Computed values

Calculations on tetragonal LiLaSb2O7 in I-4m2 with AM05 yield a calculated band gap of 0.0 eV.

With DFT (LDA), we obtain for monoclinic Co2TiAl4 in Cm ([001] axis strained uniaxially by -2.25%) a calculated band gap of 0.0 eV.

Calculations on orthorhombic ordered InP0.75As0.25 in Amm2 with HSE06@PBE yield a calculated band gap of 0.8 eV.

Calculations on rhombohedral PbHgS2 in R-3m (at p = 8 GPa) with rev-vdW-DF2 yield a calculated band gap of 0.0 eV.

Calculations on W4SSe7 in P3m1 (+2.4% biaxial strain in the (0001) plane) with rev-vdW-DF2 yield a calculated band gap of 0.4 eV.

Calculations on orthorhombic Ag2Nb3S6Te in Amm2 (ε_biax = -1.5% in the (001) plane) with DFT (r2SCAN) yield a calculated band gap of 0.0 eV.

With DFT (r2SCAN), we obtain for rhombohedral ordered SnS0.5Se0.5 in R-3m (fixed Pb2SSe cell) a calculated band gap of 0.0 eV.

Calculations on AuSbS2 in R3m with DFT (PBEsol) yield a calculated band gap of 0.0 eV.